First-principles data

Ge3Si3N8 [P-6, hexagonal], neutral V_Ge center, supercell size: 28 atoms, reference: pure elements by GGA-PBEsol -> ΔE_f 9.5 eV
Hg3O2Cl2 [P21/c, monoclinic], (010)-oriented surface, d_slab = 10.6 Å by GGA-PBE (remark: doubtful: the cells may differ in a second way, such as a distortion that only some of them made, so their differences needn't come from the stated change) -> surface energy 0.0 J/m²
TiSnSSe3 [Pm] by DFT-LDA -> electronic DOS in a window of about ±0.2 eV centered on the Fermi energy 0.301 states/eV per atom
ZrPtSi2 [Pmn21] by GGA-PBEsol -> formation energy -0.8 eV per atom
GaP3O9 [Cc] by GGA-PBE -> crystallographic density D_x 3.119 g/cm3, avg. NN distance r_NN 1.557 Å, unit-cell parameter a 13.22 Å, cell parameter along the b axis 6.484 Å, unit-cell edge length c 9.478 Å, conventional unit cell angle β 126.5 degrees
Ge5Si [P21, monoclinic], Mn_Si center, substituted fraction x = 1/4 by GGA-PBEsol -> unit-cell parameter a 5.649 Å, cell parameter along the b axis 5.681 Å, unit-cell edge length c 8.851 Å, average distance from the dopant site to its 4 nearest neighbors 2.394 Å, volume change per atom 0.275 %
CdZnS2 [P3m1, trigonal], (11-20)-oriented surface, d_slab = 3.9 Å by r2SCAN meta-GGA -> electron affinity 3.4 eV
Ga2CS [R3m, rhombohedral], neutral H_i center, supercell size: 28 atoms, reference: pure elements by GGA-PBEsol -> ΔE_f 0.7 eV
LiZnSb [F-43m], Si substituting for Sb, 1 in 8 by mBJ (remark: doubtful) -> total magnetic moment per cell 0.323 Bohr magnetons, highest spin moment of any atom 0.022 Bohr magnetons
Si, (001) film, about 10 Å thick by GGA-PBEsol -> work function Φ 4.3 eV
PtCu5 [P-3m1, trigonal], (10-10)-oriented surface, d_slab = 6.8 Å by GGA-PBEsol -> avg. NN distance r_NN 2.466 Å, film thickness (nucleus to nucleus) 5.681 Å, shortest interatomic distance 2.435 Å
AuAg [Pmmn, orthorhombic], (010)-oriented surface, d_slab = 8.1 Å by GGA-PBEsol -> avg. NN distance r_NN 2.836 Å, film thickness (nucleus to nucleus) 6.056 Å, shortest interatomic distance 2.831 Å
Lu2AlGaO6 [Cm, monoclinic] by GGA-PBEsol -> effective mass of electrons 0.37 m_e
MnBi2Te4 [R-3m, rhombohedral] by PBE+D3(BJ) (remark: doubtful: the gap is so narrow that the bands may be inverted) -> effective mass of electrons 0.78 m_e
YBi2O4Br [P4/mmm], Se substituting for Br, 1 in 4 by GGA-PBE (remark: doubtful: it includes the strain energy of another functional's geometry) -> ΔE_sub 2.3 eV
CoSi2 (cobalt disilicide), (110)-oriented film, thickness of about 10 Å, with substitution of the outermost Co by W by GGA-PBE -> electronic DOS in a window of about ±0.2 eV centered on the Fermi energy 0.491 states/eV per atom
Hf2ZrSi3N8 [P1, triclinic] by GGA-PBE (remark: doubtful: it includes the strain energy of another functional's geometry) -> formation energy -1.1 eV per atom
ThHf2O6 [P-31m, trigonal], N_O center, 2.78% N doping by HSE06 hybrid DFT -> calculated highest occupied to lowest unoccupied eigenvalue gap 2.850 eV, total magnetic moment per cell 1 Bohr magnetons, highest spin moment of any atom 0.662 Bohr magnetons
rock-salt MgS [Fm-3m] by SCAN -> calculated largest energy gap near the Fermi level 3.445 eV, calculated highest occupied to lowest unoccupied eigenvalue gap 3.445 eV
PbSO3 [P21/m] by GGA-PBEsol -> formation energy -1.4 eV per atom; vs experimental value: PbSO3 (phase not stated): formation enthalpy -669.9 kJ/mol (298 K)
Ga3Al2As5 [R3m], (11-20) surface, 4.0 Å film by GGA-PBEsol -> surface energy 0.6 J/m²
Au (gold) by GGA-PBE -> electronic DOS in a window of about ±0.4 eV centered on the Fermi energy 0.312 states/eV per atom, G_VRH 18.61 GPa, isotropic Young's modulus in the Voigt–Reuss–Hill (VRH) scheme 53.46 GPa, single-crystal elastic constant C11 155.1 GPa, single-crystal elastic constant C12 133.1 GPa, single-crystal elastic constant C44 26.45 GPa; vs experimental value: shear modulus 27.6 GPa (fcc, 293 K), Young's modulus 80 GPa, C11 186 GPa (single crystal, 298 K, adiabatic), C12 163.1 GPa (fcc, 298 K), C44 41.5 GPa (single crystal)
TaWS2Se2 [P-6m2], neutral Ta vacancy, 24-atom cell, from the pure elements by GGA-PBE (remark: doubtful: it includes the strain energy of another functional's geometry) -> ΔE_f 5.4 eV
Al2GaSe2S, 2D form by PET-OMat-S (machine-learned potential) -> E_mix (reference: Ga3Se2S and Al3Se2S sheets of the same type) -10.89 meV atom⁻¹